First-principles data

| Compound | Case | Method | Remark | Energy relative to the bulk cubic (fluorite, Fm-3m) phase and free H2O at 0 K [meV per cation] |
|---|---|---|---|---|
| a free-standing (111) film of 5 cation layers cut from cubic (fluorite, Fm-3m) CeO2 | with 7 H2O taken up on each face per 51 Å² cell | PBEsol on r2SCAN+rVV10 geometries | not checked against measurements | -259.6 |